First-principles data

MACE-MPA-0+D3(BJ) (machine-learned potential) run on Mo3SSe3Te2 (Cm) finished: formation energy = -0.58 eV/atom
DFT-LDA run on strontium ruthenium tin oxide (Sr2RuSnO6) (I4/m) (remark: not the ground state) finished: calculated band gap = 0.00 eV
rev-vdW-DF2 run on BiIn2SbTe6 (Cm), sheet, thickness 1 layer (remark: doubtful: the gap is so narrow that the bands may be crossed or inverted) finished: calculated band gap = 0.08 eV
GGA-PBE run on ZrSiC2 (P63mc) (remark: doubtful: it includes the strain energy of another functional's geometry) finished: formation energy = -0.02 eV/atom
GGA-PBE run on Al4As3P (P-43m), tin substitutional on aluminum, substituted fraction x = 1/16 (remark: doubtful: the moment doesn't fit the electron count, so bands are partly filled on this k-mesh) finished: net spin moment of the cell = 0.778 μB, largest spin moment on one atom = 0.089 μB
GGA-PBEsol run on BaSrPb6 intermetallic (Fm-3m) finished: formation energy = -0.40 eV/atom
HSE06+D3(BJ) run on sphalerite-type cadmium selenide, indium substitutional on cadmium, substituted fraction x = 1/16 finished: calculated gap between filled and empty levels = 0.000 eV, largest spin moment on one atom = 0.066 μB
GGA-PBEsol run on PdPtGeSi (Cm) (remark: doubtful: it includes the strain energy of another functional's geometry) finished: formation energy = -0.60 eV/atom
GGA-PBE run on (111) diamond cubic silicon surface (Fd-3m), 9.5 Å slab, dangling bonds saturated with H finished: distance between the film's outermost nuclei other than H = 7.037 Å, shortest distance between two atoms other than H = 2.358 Å
TPSS run on Fe6Ge3Si3Zr (P3m1) (remark: not the ground state; doubtful: it includes the strain energy of another functional's geometry) finished: energy of mixing from ZrFe6Ge6 and ZrFe6Si6 in the P6/mmm structure = 14.29 meV/atom
optB88-vdW run on (010) AlAs2Ga2N surface (Imm2), d_slab = 5.7 Å (remark: doubtful: it includes the strain energy of another functional's geometry) finished: surface energy = 0.82 J/m2
DFT-LDA run on sodium manganese arsenide (NaMnAs) (P4/nmm), neutral sodium vacancy, 24-site supercell (remark: doubtful) finished: net spin moment of the cell = 0.000 μB, largest spin moment on one atom = 3.695 μB
PBE+D3(BJ) run on HfZrSe2Te2 (Pm), neutral Zr vacancy, 24-atom cell finished: mean outward shift of the defect site's first shell of neighbours = -0.044 Å, largest shift of a host atom = 0.158 Å
GGA-PBEsol run on calcium manganese oxide (Ca2Mn3O8) (C2/m) finished: formation energy = -2.30 eV/atom
WC run on (101) CuAl2-type AgIn2 surface, d_slab = 11.2 Å (remark: doubtful) finished: density of states within about 0.2 eV of the Fermi level = 0.382 states/eV per atom
r2SCAN meta-GGA run on gallium aluminum nitride (GaAlN2) (R3m) finished: lattice constant a = 3.135 Å, lattice constant c = 15.36 Å, density = 4.751 g/cm³, mean distance to the nearest neighbour = 1.902 Å, shortest distance between two atoms = 1.884 Å
GGA-PBE run on indium gallium arsenide (InGa2As3) (Imm2), (010) surface, d_slab = 12.2 Å finished: ionization potential = 4.93 eV
HSE06 hybrid DFT run on boron nitride, sheet finished: electron affinity = 0.94 eV
MACE-MPA-0+D3(BJ) (machine-learned potential) run on zinc scandium gallium oxide (Zn2ScGa3O8) (R-3m) finished: shear modulus (Hill average) = 69.96 GPa, Young's modulus (Hill average) = 185.0 GPa, highest zone-centre vibration of the computed cell = 649.9 cm⁻¹, energy of mixing from ZnGa2O4 and ZnSc2O4 in the Fd-3m structure = 28.46 meV/atom, Poisson's ratio (Hill average) = 0.322, longitudinal speed of sound in a polycrystal = 6.940 km/s
PBE+D3(BJ) run on TaWMo2S8 (Pmm2) finished: density of states within about 0.4 eV of the Fermi level = 0.217 states/eV per atom
HSE03 run on indium monotelluride, sheet finished: ionization potential = 5.76 eV
GGA-PBE run on AgCu2Al (P3m1), neutral Ag vacancy, 36-atom cell finished: mean outward shift of the defect site's first shell of neighbours = -0.045 Å, largest shift of a host atom = 0.062 Å
GGA-PBEsol run on ThCr2Si2-type As2BaRu2, phosphorus substitutional on arsenic, substituted fraction x = 1/10 finished: density of states within about 0.4 eV of the Fermi level = 0.394 states/eV per atom
GGA-PBEsol run on AlAuGa4In2Sb8 (Cm) (remark: doubtful: it includes the strain energy of another functional's geometry) finished: energy of mixing from InGa2AlSb4 and InGa2AuSb4 in the Pm structure = 1.533 meV/atom
DFT-LDA run on (001) zinc tungstate surface (P2/c), d_slab = 4.9 Å finished: electron affinity = 4.15 eV
DFT-LDA run on WS2 (P63/mmc), sheet, 3 layers finished: calculated smallest direct gap = 1.835 eV [measured: bulk WS2 (P63/mmc): smallest direct gap = 1.98 eV (300 K, A exciton transition energy, exciton binding not added)]
GGA-PBEsol run on MgSnN2 (R3m), S substituting for N (next to 3 Mg and 1 Sn), 1 in 14 finished: lattice constant a = 3.463 Å, lattice constant c = 16.91 Å, mean distance from the doped site to its 4 nearest neighbours = 2.420 Å, change in volume per atom = 4.053 %
r2SCAN meta-GGA run on SrCa intermetallic (Pm-3m) finished: elastic constant C11 = 11.27 GPa, elastic constant C12 = 14.11 GPa, elastic constant C44 = 8.65 GPa
GGA-PBEsol run on sodium bismuth selenide (NaBiSe2) (Fd-3m) (remark: doubtful: it includes the strain energy of another functional's geometry) finished: formation energy = -0.71 eV/atom
r2SCAN meta-GGA run on magnesium cadmium zinc oxide (Mg2CdZnO4) (Cm), (010) surface, d_slab = 6.7 Å finished: ionization potential = 5.95 eV
PW91 run on CNb2S MAX phase, neutral carbon-on-sulfur antisite defect, vs. pure elements, 32 atoms/cell (remark: doubtful: it includes the strain energy of another functional's geometry) finished: formation energy = 1.40 eV
PBEsol+D3 run on SSe5Sn3 (Cm), sheet, 2L (remark: doubtful) finished: electron effective mass = 0.31 m_e